First-principles data

Rb5CuSe3 [P31m], Te substituting for Se, 1 in 9 by r2SCAN meta-GGA -> a-axis lattice constant 9.063 Å, length of lattice vector c 5.138 Å, d_avg (doped site to nearest atom) 2.665 Å, volume change per atom 2.055 %
Hf2TiNb3N6 [P3m1], S_N (site 1 of 6), 1/24 substitution by r2SCAN meta-GGA -> a-axis lattice constant 3.034 Å, length of lattice vector c 16.56 Å, average distance from the impurity site to the 6 nearest atoms 2.376 Å, volume change per atom 2.071 %
KO3Br [R3m], Ba_K, Ba doping level: 14.3% by r2SCAN meta-GGA -> a-axis lattice constant 5.966 Å, length of lattice vector c 7.973 Å, average distance from the impurity site to the 9 nearest atoms 2.899 Å, volume change per atom -2.421 %
silicon phosphide, nanosheet by DFT (PBE) -> a-axis lattice constant 3.534 Å, b-axis lattice constant 20.56 Å, thickness between the outermost atoms 4.730 Å
Ga2TeSe [P63mc] by r2SCAN+D3(BJ) -> a-axis lattice constant 3.920 Å, length of lattice vector c 16.59 Å
rutile SnO2 [P42/mnm] by DFT (PBEsol) -> a-axis lattice constant 4.769 Å, length of lattice vector c 3.212 Å; vs measured: a = 4.738, c = 3.188 Å (rutile, 299 K, X-ray diffraction)
CZTS [I-4], Cr_Sn, 1/4 substitution by DFT (PBEsol) -> a-axis lattice constant 5.341 Å, length of lattice vector c 10.64 Å, average distance from the impurity site to the 4 nearest atoms 2.224 Å, volume change per atom -2.426 %
rhombohedral antimony [R-3m] by DFT (PBE) -> a-axis lattice constant 4.377 Å, length of lattice vector c 11.49 Å, mass density 6.363 g/cc, mean nearest-neighbour (NN) spacing 2.954 Å, shortest interatomic distance 2.954 Å; vs measured: a = 4.309, c = 11.273 Å (298 K), density = 6.691 g/cm³ (at STP)
WIrO4 [P21/c] by DFT (PBE) -> a-axis lattice constant 5.650 Å, b-axis lattice constant 4.836 Å, length of lattice vector c 5.656 Å, mass density 10.78 g/cc, mean nearest-neighbour (NN) spacing 1.972 Å, lattice angle β of the conventional cell 118.7 degrees
In3GaN4 [Pm] by DFT (PBEsol) -> a-axis lattice constant 8.169 Å, b-axis lattice constant 3.436 Å, length of lattice vector c 8.212 Å, mass density 6.790 g/cc, mean nearest-neighbour (NN) spacing 2.061 Å, lattice angle β of the conventional cell 93.99 degrees
In2Ga3PAs4 [Cm] by r2SCAN meta-GGA -> a-axis lattice constant 7.107 Å, b-axis lattice constant 4.105 Å, length of lattice vector c 16.94 Å
Fe5Co2PtNi2 [P4mm] by DFT (PBEsol) -> a-axis lattice constant 2.629 Å, length of lattice vector c 16.56 Å
WTi4C5 [R-3m], P_C (site 2 of 3), P doping level: 20% by DFT (PBEsol) -> a-axis lattice constant 3.096 Å, length of lattice vector c 39.34 Å, average distance from the impurity site to the 6 nearest atoms 2.491 Å, volume change per atom 9.271 %
cubic niobium monocarbide by DFT (PBE) -> a-axis lattice constant 4.483 Å, mass density 7.736 g/cc, mean nearest-neighbour (NN) spacing 2.241 Å, shortest interatomic distance 2.241 Å; vs measured: a = 4.44 Å (NaCl type), density = 7.82 g/cm³ (face-centred cubic)
InSb3Se3Te3 [Cm] by PBE+D3(BJ) -> a-axis lattice constant 19.38 Å, b-axis lattice constant 4.161 Å, length of lattice vector c 7.130 Å, mass density 6.405 g/cc, mean nearest-neighbour (NN) spacing 2.859 Å, lattice angle β of the conventional cell 97.29 degrees
lanthanum yttrium oxide [R32], Ba_Y, 1/6 substitution by r2SCAN meta-GGA -> a-axis lattice constant 6.079 Å, length of lattice vector c 15.44 Å, average distance from the impurity site to the 6 nearest atoms 2.695 Å, volume change per atom 2.788 %